compound, space group, theory, calculated maximum gap around the Fermi energy [eV], calculated HOMO-LUMO gap [eV]
ordered Sn0.5Si0.25Ge0.25O2, "Immm, no. 71", DFT-HSE06, 3.439, 3.439